Compound	System	Functional	Remark	ΔG at 25 °C from the lower to the upper of the two points defining the ωB97M-V barrier [kJ/mol]
oxidation of the Si–Ge bond in the SiGe cluster model SiH3-GeH3 by H2O2 in aqueous solution	with 3 extra water molecules treated explicitly, 1 mol L⁻¹ etchant, oxidation via a multistep mechanism	B3LYP-D4/C-PCM	this method missed its lab check; ωB97M-V's barriers for Ge and SiGe are far above those from measured etch rates	129.1